{"formula": "Cr1 H5 Rb2", "sg": "#123", "case": "neutral V_H (2-fold site), cell size N_atoms = 32", "xc": "r2SCAN", "remark": "not the ground state", "mean outward NN displacement Δr around the defect [Å]": 0.030, "maximum displacement of a host atom from its unrelaxed position [Å]": 0.057}
{"formula": "Si7 Sn3", "sg": "#44", "xc": "r2SCAN", "lattice constant a [Å]": 4.047, "lattice parameter b [Å]": 4.091, "c [Å]": 29.08}